Calculated properties

Compound & Symmetry & Functional & Result \\
\hline
intermetallic PdCu & #166 & r2SCAN meta-GGA & Pd 4d partial density of states at the Fermi level per eV per Pd atom 0.61; Cu 3d partial density of states at the Fermi level per eV per Cu atom 0.099 \\
NiSn & P6/mmm & r2SCAN meta-GGA & Ni 3d partial density of states at the Fermi level per eV per Ni atom 0.61; Sn 5s partial density of states at the Fermi level per eV per Sn atom 0.11; Sn 5p partial density of states at the Fermi level per eV per Sn atom 0.46 \\
YbAu & Pnma & r2SCAN meta-GGA & Yb 5d partial density of states at the Fermi level per eV per Yb atom 0.48; Yb 4f partial density of states at the Fermi level per eV per Yb atom 0.80; Au 5d partial density of states at the Fermi level per eV per Au atom 0.040 \\
BaNiRh2 & R-3m & r2SCAN meta-GGA & Ba 5d partial density of states at the Fermi level per eV per Ba atom 0.068; Ni 3d partial density of states at the Fermi level per eV per Ni atom 1.37; Rh 4d partial density of states at the Fermi level per eV per Rh atom 0.74 \\
intermetallic LaZn$_4$ & #63 & r2SCAN meta-GGA & La 5d partial density of states at the Fermi level per eV per La atom 1.32; La 4f partial density of states at the Fermi level per eV per La atom 0.093; Zn 3d partial density of states at the Fermi level per eV per Zn atom 0.010 \\
Ca3Cu4Si4 & Immm & r2SCAN meta-GGA & Ca 3d partial density of states at the Fermi level per eV per Ca atom 0.34; Cu 3d partial density of states at the Fermi level per eV per Cu atom 0.13; Si 3p partial density of states at the Fermi level per eV per Si atom 0.51 \\
Ni5InTe & P4/mmm & r2SCAN meta-GGA & Ni 3d partial density of states at the Fermi level per eV per Ni atom 0.62; In 5s partial density of states at the Fermi level per eV per In atom 0.020; In 5p partial density of states at the Fermi level per eV per In atom 0.30; Te 5s partial density of states at the Fermi level per eV per Te atom 0.056; Te 5p partial density of states at the Fermi level per eV per Te atom 0.31 \\
intermetallic CaCu$_2$Al$_4$ & #62 & r2SCAN meta-GGA & Ca 3d partial density of states at the Fermi level per eV per Ca atom 0.38; Cu 3d partial density of states at the Fermi level per eV per Cu atom 0.072; Al 3p partial density of states at the Fermi level per eV per Al atom 0.32 \\
intermetallic V$_5$Co & #65 & r2SCAN meta-GGA & V 3d partial density of states at the Fermi level per eV per V atom 0.88; Co 3d partial density of states at the Fermi level per eV per Co atom 0.43 \\
lanthanum nickel tin germanide (La$_2$Ni$_4$SnGe$_3$) & #115 & r2SCAN meta-GGA & Ge 4p partial density of states at the Fermi level per eV per Ge atom 0.44 \\
intermetallic Sc$_8$Ru$_2$Pt & #44 & r2SCAN meta-GGA & Sc 3d partial density of states at the Fermi level per eV per Sc atom 1.02; Ru 4d partial density of states at the Fermi level per eV per Ru atom 0.24; Pt 5d partial density of states at the Fermi level per eV per Pt atom 0.19 \\
Zr3C2P & P63/mmc & r2SCAN meta-GGA & Zr 4d partial density of states at the Fermi level per eV per Zr atom 0.36; C 2p partial density of states at the Fermi level per eV per C atom 0.090; P 3p partial density of states at the Fermi level per eV per P atom 0.17 \\